tetragonal InLiO in P4/mmm, #123, +1.5% biaxial strain in (001), no Poisson relaxation by PBEsol (remark: without LO-TO splitting) => highest optical phonon frequency at Γ 363 1/cm
orthorhombic Ag₂Mg in Immm, #71, -0.75% uniaxial strain parallel to [001] by EAM (force field) (remark: doubtful: it relaxed to a cell whose proportions differ from the given one's by over 8%; without LO-TO splitting) => highest optical phonon frequency at Γ 267 1/cm
Fe3PtNi2 in P4/mmm by PET-OMat-S (machine-learned potential) (remark: without LO-TO splitting) => highest optical phonon frequency at Γ 266 1/cm
cubic AgAu₂Ni in F4̄3m, #216, with the lattice vectors of Cu₂NiAg by PBE (remark: without LO-TO splitting) => highest optical phonon frequency at Γ 255 1/cm
hexagonal GaHgS₂ in P6̄m2, #187 by PET-OMAD-S+D3(BJ) (machine-learned potential) (remark: without LO-TO splitting) => highest optical phonon frequency at Γ 292 1/cm
monoclinic Cd₃Mn₃O₈ in C2/m, #12 by MACE-MPA-0 (machine-learned potential) (remark: without LO-TO splitting) => highest optical phonon frequency at Γ 559 1/cm
tetragonal AsAuCu₂Te₄ in P4̄2m, #111 by PET-MAD-S 1.6 (machine-learned potential) (remark: without LO-TO splitting) => highest optical phonon frequency at Γ 186 1/cm
orthorhombic GeHfO₄ in Cmmm, #65 by MACE-MPA-0 (machine-learned potential) (remark: without LO-TO splitting) => highest optical phonon frequency at Γ 763 1/cm
orthorhombic HfNb₂O₈Zr in C222, #21 by SevenNet-l3i5 (machine-learned potential) (remark: without LO-TO splitting) => highest optical phonon frequency at Γ 732 1/cm
monoclinic AlAs₆BGa₄ in Cm, #8 by MACE-MPA-0 (machine-learned potential) (remark: without LO-TO splitting) => highest optical phonon frequency at Γ 427 1/cm
alpha-OPb in P4/nmm, #129 by PBE+D3(BJ) (remark: without LO-TO splitting) => highest optical phonon frequency at Γ 395 1/cm
YZn3C2 in P6/mmm by WC (remark: without LO-TO splitting) => highest optical phonon frequency at Γ 404 1/cm
monoclinic Mg₄O₈TiZr in C2/m, #12 by rigid-ion Morse (force field) (remark: without LO-TO splitting) => highest optical phonon frequency at Γ 841 1/cm
tetragonal FO₂Ta in P4/mmm, #123, -1.2% uniaxial strain parallel to [001] by PBE (remark: without LO-TO splitting) => highest optical phonon frequency at Γ 516 1/cm
tetragonal Ag₂KPS₄ in I4̄2m, #121 by PBE (remark: without LO-TO splitting) => highest optical phonon frequency at Γ 497 1/cm
monoclinic GeMoSi₇W₃ in Cm, #8 by SevenNet-l3i5 (machine-learned potential) (remark: without LO-TO splitting) => highest optical phonon frequency at Γ 471 1/cm